magnetoplumbite-type SrAl12O19: theory against experiment

### Band gap
| source | value | notes |
|---|---|---|
| measured | 7.6 eV | magnetoplumbite, approximate |
| HSE06 | 6.55 eV | calculated |
| r²SCAN+rVV10 | 5.53 eV | calculated |
| an optimally tuned hybrid with spin-orbit coupling | 8.19 eV | calculated |
| r²SCAN | 5.56 eV | calculated |
| DD-r²SCANH with spin-orbit coupling | 8.50 eV | calculated |